Calculated properties

According to GGA-PBEsol, a substitutional Zn impurity at the Al site (site 2 of 2) in Fe₄Al₃Ge [P4/mmm] (1 out of 12) has a substitutional energy of 1.21 eV.

According to GGA-PBEsol, Fe substituting for W in D019 WIr3 [P63/mmc] (1 in 6) has a lattice parameter along the a axis of 5.477 Å, a unit-cell edge length c of 4.380 Å, an average of the 12 shortest interatomic distances from the doping site of 2.723 Å and a relative change in volume per atom of -0.764 %.

According to LDA, ordered Mg₀.₁₂₅Cd₀.₁₂₅Zn₀.₇₅S [P4̄2m] has a calculated width of the largest electronic gap close to E_F of 1.805 eV and a calculated gap between the highest occupied and lowest unoccupied levels of 1.805 eV.

At the GGA-PBEsol level, a (110)-oriented film of Ti₂NbRu₃ (~9 Å thick ({110} of the parent cubic lattice), outermost Ru replaced by Co) shows a near-Fermi-level density of states (DOS, window half-width ≈ 0.2 eV) of 0.737 states/eV per atom.